Q: What does MACE-MPA-0 (machine-learned potential) give for Ce substituting for La in LaRu4B4 (P42/n) (1 in 4)?
A: The substitutional energy is -0.1 eV.

Task: estimate the DFT (PBEsol) result for Mn_Cu in HfCuAl5 (P4/mmm) (substituted fraction x = 1/4).
Answer: substitutional energy -1.1 eV

Task: estimate the r2SCAN+D3(BJ) result for F substituting for O (site 2 of 3) in GeS2O8 (C2/m) (1 in 24).
Answer: substitutional energy 0.7 eV

Task: estimate the HSE06 hybrid DFT result for Cu_Zn in Nb4ZnSnC2 (P-6m2) (substituted fraction x = 1/4).
Answer: substitutional energy 0.7 eV

Q: What does vdW-DF2 give for Sb_Te in Cu2HgSiSe2Te2 (C2) (substituted fraction x = 1/8) (remark: doubtful: it includes the strain energy of another functional's geometry)?
A: The substitutional energy is 0.6 eV.

Q: What does HSE06 hybrid DFT give for Ti_Sc in LiSc2RuO6 (P2_1/c) (substituted fraction x = 1/8) (remark: not the ground state)?
A: The substitutional energy is 0.6 eV.

Task: estimate the MACE-MPA-0 (machine-learned potential) result for Au_Pt in Pt2Si3 (P6_3/mmc) (substituted fraction x = 1/16).
Answer: substitutional energy 1.9 eV

Q: What does HSE06 hybrid DFT give for Br_Se (next to 2 Cd and 2 Zn) in CdZn3Se4 (Amm2) (substituted fraction x = 1/16) (remark: doubtful: it includes the strain energy of another functional's geometry)?
A: The substitutional energy is 1.5 eV.

Task: estimate the r2SCAN meta-GGA result for P_Bi in Sr2Ca2SbBiO (I4mm) (substituted fraction x = 1/5).
Answer: substitutional energy -0.3 eV

Q: What does SevenNet-l3i5 (machine-learned potential) give for Br_Cl in NaO2Cl (C2/c) (substituted fraction x = 1/6)?
A: The substitutional energy is 0.1 eV.

Q: What does LAK give for In_Nb in C15 NbCr2 (substituted fraction x = 1/8) (remark: doubtful: it includes the strain energy of another functional's geometry)?
A: The substitutional energy is 0.6 eV.

Q: What does HSE06 hybrid DFT give for Sc substituting for Ti (next to 12 Nb and 2 Ti) in Ti3Nb13 (Amm2) (1 in 6) (remark: doubtful: it includes the strain energy of another functional's geometry)?
A: The substitutional energy is 0.3 eV.

Task: estimate the HSE06 hybrid DFT result for H_O in BaMnCO3F2 (P6_3/m) (substituted fraction x = 1/18).
Answer: substitutional energy 5.2 eV

Task: estimate the PET-OMAD-S (machine-learned potential) result for Hf_Ta in ScTaRuIr (F-43m) (substituted fraction x = 1/8).
Answer: substitutional energy -1.2 eV

Task: estimate the r2SCAN+D3(BJ) result for Na substituting for Ru in Ru2B3 (P63/mmc) (1 in 16).
Answer: substitutional energy 5.0 eV

Task: estimate the r2SCAN meta-GGA result for Bi_Ge in tantalum digermanide (TaGe2) (P3_212) (substituted fraction x = 1/18).
Answer: substitutional energy 2.2 eV

Q: What does MACE-MPA-0 (machine-learned potential) give for O substituting for N (site 4 of 6) in ScGa2Al3N6 (P3m1) (1 in 18)?
A: The substitutional energy is -2.0 eV.

Task: estimate the r2SCAN meta-GGA result for Te_Cu (site 1 of 2) in tetragonal Cu3AsS4 (substituted fraction x = 1/12).
Answer: substitutional energy 2.5 eV

Q: What does DFT-LDA give for Au_Hg in Cd2Hg2SeTe3 (Pmm2) (substituted fraction x = 1/8) (remark: doubtful: it includes the strain energy of another functional's geometry)?
A: The substitutional energy is 0.8 eV.

Task: estimate the r2SCAN meta-GGA result for Pb_Sn (site 3 of 3) in Bi2Sn3As6 (Cm) (substituted fraction x = 1/9) (remark: doubtful: this method may have relaxed the cell to another structure than the given one).
Answer: substitutional energy -0.2 eV

Task: estimate the r2SCAN+rVV10+SOC result for Mg_Ti (next to 12 Mn and 4 Ti) in Ti3Mn8Ga (P3m1) (substituted fraction x = 1/9).
Answer: substitutional energy 1.5 eV

Q: What does DFT (PBEsol) give for Co_Fe (site 2 of 4) in TaNb3Fe8 (R3m) (substituted fraction x = 1/32)?
A: The substitutional energy is 0.0 eV.

Q: What does HSE06 hybrid DFT give for In_Ga (site 1 of 3) in Ga3Al4P6As (Cm) (substituted fraction x = 1/9) (remark: doubtful: it includes the strain energy of another functional's geometry)?
A: The substitutional energy is 0.4 eV.

Q: What does HSE06 hybrid DFT give for Ni_Si (site 1 of 2) in β-B3Si (substituted fraction x = 1/8)?
A: The substitutional energy is 2.0 eV.